Fe2Rh [P-3m1] was studied in DFT-r2SCAN, where its maximum local magnetic moment equals 3.11 Bohr magnetons, its μ_0M equals 2.12 T, its unsigned degree of spin polarisation at E_F equals 51 % and its energy advantage of parallel spin alignment over the best alternative arrangement equals 225 meV per magnetic atom. GaCoSb₂ [P1, no. 1] was studied in r2SCAN+rVV10 (remark: the magnetic order is undecided), where its maximum local magnetic moment equals 0.43 Bohr magnetons, its μ_0M equals 0.01 T, its unsigned degree of spin polarisation at E_F equals 25 % and its energy advantage of parallel spin alignment over the best alternative arrangement equals 0.0 meV per magnetic atom. Ti3Cu3Sb4 [Fdd2] was studied in r2SCAN+rVV10, where its maximum local magnetic moment equals 1.03 Bohr magnetons, its μ_0M equals 0.19 T, its unsigned degree of spin polarisation at E_F equals 78 % and its energy advantage of parallel spin alignment over the best alternative arrangement equals 27 meV per magnetic atom. Ir2AsO5 [C2/m] was studied in r2SCAN+rVV10, where its maximum local magnetic moment equals 0.28 Bohr magnetons, its μ_0M equals 0.00 T and its energy advantage of parallel spin alignment over the best alternative arrangement equals -30 meV per magnetic atom. MnBO₃ [C2/c, no. 15] was studied in r2SCAN+U, where its maximum local magnetic moment equals 3.42 Bohr magnetons, its μ_0M equals 1.02 T and its energy advantage of parallel spin alignment over the best alternative arrangement equals 8.5 meV per magnetic atom. Bi₁₅Mn₇Ca₃₈N₁₅ [P4/mmm, no. 123] was studied in DFT-PBEsol, where its maximum local magnetic moment equals 3.28 Bohr magnetons, its μ_0M equals 0.00 T, its unsigned degree of spin polarisation at E_F equals 0.00 % and its energy advantage of parallel spin alignment over the best alternative arrangement equals -197 meV per magnetic atom. Mg4MnV3(PO4)4(OH)F3 [P1] was studied in r2SCAN+U, where its maximum local magnetic moment equals 4.23 Bohr magnetons, its μ_0M equals 0.00 T and its energy advantage of parallel spin alignment over the best alternative arrangement equals -60 meV per magnetic atom. Within DFT-r2SCAN, Co₁₀Ge₃Si₃ [P-62m, no. 189] is found to have a maximum local magnetic moment of 1.21 Bohr magnetons, a μ_0M of 0.67 T, an unsigned degree of spin polarisation at E_F of 28 % and an energy advantage of parallel spin alignment over the best alternative arrangement of 12.7 meV per magnetic atom. VMgO₂ [I4₁/amd, no. 141] was studied in DFT-r2SCAN, where its maximum local magnetic moment equals 2.12 Bohr magnetons, its μ_0M equals 0.00 T and its energy advantage of parallel spin alignment over the best alternative arrangement equals -292 meV per magnetic atom. Within DFT-r2SCAN, NbSr [P2₁/c, no. 14] (remark: the magnetic order is undecided) is found to have a maximum local magnetic moment of 0.05 Bohr magnetons, a μ_0M of 0.00 T and an unsigned degree of spin polarisation at E_F of 4 %. Sn₂NbTi [P6/mmm, no. 191] was studied in DFT-r2SCAN (remark: the magnetic order is undecided), where its maximum local magnetic moment equals 0.77 Bohr magnetons, its μ_0M equals 0.12 T, its unsigned degree of spin polarisation at E_F equals 11 % and its energy advantage of parallel spin alignment over the best alternative arrangement equals 0.0 meV per magnetic atom. Zn₂Co₄MoTa [P4/mmm, no. 123] was studied in DFT-r2SCAN, where its maximum local magnetic moment equals 1.33 Bohr magnetons, its μ_0M equals 0.00 T, its unsigned degree of spin polarisation at E_F equals 0.00 % and its energy advantage of parallel spin alignment over the best alternative arrangement equals -36 meV per magnetic atom. Within DFT-r2SCAN, Y₇B [Amm2, no. 38] (remark: the magnetic order is undecided) is found to have a maximum local magnetic moment of 0.45 Bohr magnetons, a μ_0M of 0.21 T, an unsigned degree of spin polarisation at E_F of 4 % and an energy advantage of parallel spin alignment over the best alternative arrangement of 2 meV per magnetic atom. Al₂FeTa [P3m1, no. 156] was studied in DFT-r2SCAN, where its maximum local magnetic moment equals 2.32 Bohr magnetons, its μ_0M equals 0.41 T, its unsigned degree of spin polarisation at E_F equals 20 % and its energy advantage of parallel spin alignment over the best alternative arrangement equals 8 meV per magnetic atom. Nb₂Te₅ [Cmcm, no. 63] was studied in r2SCAN+rVV10 (remark: the magnetic order is undecided), where its maximum local magnetic moment equals 0.10 Bohr magnetons, its μ_0M equals 0.00 T, its unsigned degree of spin polarisation at E_F equals 7 % and its energy advantage of parallel spin alignment over the best alternative arrangement equals 2 meV per magnetic atom. MgFe3CuAs4 [P-43m] was studied in DFT-r2SCAN, where its maximum local magnetic moment equals 3.33 Bohr magnetons, its μ_0M equals 0.00 T and its energy advantage of parallel spin alignment over the best alternative arrangement equals -346 meV per magnetic atom.